DFT results

When a Li_{i}-Lu_{Hf} pair in baddeleyite-type hafnium oxide is calculated with DFT-r2SCAN (remark: some electrons of Lu_Hf–Li_i(-2) may be the host's own; some electrons of Li_i(-1) may be the host's own), the complex binding energy for Lu_{Hf}¹⁻ + Li_{i}¹⁻ -> (Lu_{Hf}–Li_{i})²⁻ (positive means attraction) is -0.04 eV.